monoclinic Cd$_2$Si$_2$PSbAs$_2$ [C2] / MS0 / heat of formation -0.07 eV atom⁻¹
La2CuAl3 [Cm] / HSE06 / heat of formation -0.49 eV atom⁻¹